Simulation summary

Task: estimate the LDA result for ClO3RbRe in P21/m.
Answer: calculated Eg 0.0 eV